DFT results

antiperovskite Ti$_3$AlN, wavelength: 633, thickness: 10; PBEsol, for the best-conducting or the mean polarisation (remark: above a zero of ε1 at 0.86 eV that is too damped to count); lowest plasmon energy (best-conducting or mean polarization): 17.10 eV
orthorhombic TbCr$_6$Ge$_6$ [Amm2]; DFT (r2SCAN); density: 7.31 g/cm^3; decomposition energy (negative if stable): -22 meV per atom; electronic density of states at the Fermi level N(E$_F$): 0.33 per eV per atom
tetragonal HfAg [P4/nmm]; DFT (r2SCAN); E$_{form}$: -0.11 eV/atom
hexagonal Ti$_2$InN [P6$_3$/mmc]; r²SCAN+rVV10; volume: 14.2 Å³ per atom
orthorhombic CaAgPO$_4$ [Cmcm]; DFT (r2SCAN); shear modulus μ: 42 GPa; tensile modulus: 112 GPa
monoclinic Cu$_2$Ga$_2$Te$_3$Se [C2]; DFT (r2SCAN); e-ph coupling parameter for 0.1 doped holes per atom using the r²SCAN functional: 0.22; logarithmic average phonon frequency ω$_{log}$ at 0.1 holes per atom in r2SCAN: 10.6 meV; superconducting critical temperature T$_c$ at a hole doping of 0.1 per atom (anisotropic theory, r2SCAN): 0.0 K; superconducting T$_c$ at 0.1 holes/atom (r2SCAN): 0.0 K
monoclinic TmYO$_3$ [C2]; DFT (r2SCAN); E$_{form}$: -3.94 eV/atom
scheelite-type strontium molybdate [I4$_1$/a]; r²SCAN with independent particles and HSE06's gap; ν$_d$: 33.4; variation of the optical absorption onset with polarisation: 0.09 eV; high-frequency dielectric constant ε$_∞$ in the independent-particle approximation: 3.82; photovoltaic efficiency limit for an absorber thickness of 500 nm: 0.0 %; abs. coeff. (589 nm): 0.00 per μm
Pb3CrO6 [Cmc21]; r²SCAN+U; magnetic moment per atom: 0.00 Bohr magnetons per atom
rhombohedral Ba$_2$CuGa [R3m]; r²SCAN, for the best-conducting or the mean polarisation (remark: above a zero of ε1 at 0.34 eV that is too damped to count); lowest plasmon energy (best-conducting or mean polarization): 8.41 eV
monoclinic Ba$_2$W$_3$O$_{10}$ [C2/m]; DFT (r2SCAN); bulk modulus B: 131 GPa
monoclinic ScSbS$_3$ [P2$_1$/m]; r²SCAN+rVV10; bulk modulus B: 36 GPa
inverse trirutile Cr$_2$TeO$_6$; DFT (r2SCAN); magnetic moment per atom: 0.00 Bohr magnetons per atom
tetragonal magnesium germanium arsenide [I-42d]; DFT (r2SCAN); κ$_{ph}$,a (300 K, r2SCAN BTE): 15.28 W/m·K; component of the lattice thermal conductivity tensor along b at 300 K (DFT-r2SCAN, BTE): 15.28 W/m·K; κ$_{ph}$ ∥ c (300 K, BTE, r2SCAN): 17.16 W/m·K; Λ$_{50}$ at 300 K (phonon BTE, r2SCAN): 171.3 nm; lattice contribution to the thermal conductivity at 300 K (directional average, single isotope per element, r2SCAN + BTE): 16.27 W/m·K; r2SCAN four-phonon scattering fraction for heat-carrying modes at 300 K: 9.5 %
orthorhombic calcium titanate [Pnma], (001) facet; DFT (r2SCAN); ionisation energy: 6.41 eV
tetragonal Ba$_2$OTe [P4/nmm]; r²SCAN+rVV10; density: 5.48 g/cm^3; decomposition energy (negative if stable): -47 meV per atom; E$_{coh}$ per atom: 4.97 eV/atom